Computed values

With r2SCAN meta-GGA, we obtain for CaYPd2Ga2 [P-3m1] a number of 4d electrons per yttrium atom in filled states of 2.0, a barycentre of the filled part of the Y 4d band referenced to the Fermi energy of -2.56 eV, a number of 4d electrons per palladium atom in filled states of 9.3, a barycentre of the filled part of the Pd 4d band referenced to the Fermi energy of -3.28 eV, a number of 4s electrons per gallium atom in filled states of 1.3 and a barycentre of the filled part of the Ga 4s band referenced to the Fermi energy of -6.37 eV.
Calculations on C4H8Cl2O [C2/c] with r²SCAN+rVV10 shifted to the HSE06 gap yield a direct-transition absorption onset at α = 1 × 10⁴ cm⁻¹ of 6.21 eV, a calculated optical absorption onset relative to Eg of 0.71 eV, a direct-transition absorption onset at α = 10 × 10⁴ cm⁻¹ of 7.35 eV, a coefficient of direct absorption for 589 nm light of 0.00 per μm and a η_max of an ideal 0.5 μm thick solar cell (direct transitions only) of 0.0 %.
With r2SCAN meta-GGA, we obtain for Sc3Zr2Ag [P4/mmm] a width of the photon-energy range with hyperbolic dispersion of 0.00 eV and a mean ε2 over 800–2500 nm (interband only, no Drude term) of 42.
Calculations on SrPd2Ag10 [Fmmm] with r2SCAN meta-GGA yield an unscreened free-carrier plasma energy ħω_p of 5.40 eV, a smallest principal value of unscreened ħω_p of 5.26 eV, an energy of the lowest-lying plasmon of 7.07 eV, a −ε′/ε″ (633 nm) of 1.4, a solar absorptance of an opaque sample of 26 % and a luminous transmittance T_lum for a 10 nm thin film of 44 %.
With r2SCAN meta-GGA, we obtain for BaAl2O4 [Ama2] an electron effective mass for density of states calculations of 0.47 m_0, a NC (300 K) of 8.1e+18 cm^-3, a splitting between the lowest and second-lowest conduction bands of 1.39 eV, a hole effective mass mh* of 1.8 m_0, a density-of-states mass md* for holes of 2.2 m_0 and an effective density of states at the valence band edge at 300 K of 8.3e+19 cm^-3.
Calculations on Ba2Ag7In [P-4m2] with r2SCAN meta-GGA yield an average atomic basin volume of barium from Bader analysis of 28.2 Å3, an average atomic basin volume of silver from Bader analysis of 24.6 Å3 and an average atomic basin volume of indium from Bader analysis of 25.8 Å3.
Calculations on AgReCl4 [P-1] with r²SCAN+rVV10 yield a hole effective mass mh* at 8° from [010] of 1.8 m_0, a hole mass 21° off [1−11] of 4.2 m_0 and a hole mass 20° off [10−1] of 6.4 m_0.
Calculations on ZnInAlTeSe3 [P1] with r²SCAN+rVV10 yield an abs(CQ) for In of 28.5 MHz, a highest pure quadrupole resonance frequency of indium of 4.38 MHz, a principal EFG component Vzz at the Al site of 0.27 ×10²¹ V/m², an Al-site field-gradient asymmetry parameter of 0.45, an abs(CQ) for Al of 0.943 MHz and a highest pure quadrupole resonance frequency of aluminum of 0.273 MHz.
With r2SCAN meta-GGA, we obtain for TiCr3Al2C2 [P3m1] a B0 of 154 GPa.
Calculations on Y4PtIn [F-43m] with r2SCAN meta-GGA yield an absorption cross section per particle volume (C_abs/V) for a small sphere immersed in water, 400 to 700 nm of 18 μm²/μm³ and an absorption cross section per particle volume (C_abs/V) for a small sphere immersed in water, 700 to 1350 nm of 5.7 μm²/μm³.
Calculations on HfMo3 [Immm] with r2SCAN meta-GGA yield an interband ε2 at 3 eV of 22 and an interband ε2 at 5 eV of 16.
With r2SCAN meta-GGA, we obtain for Zr3ZnAl3Ge2 [P-62m] an E_form of -0.56 eV atom⁻¹.